Calculated properties

AgPtZrMg in F-43m, cubic; PBEsol; compression modulus: 134 GPa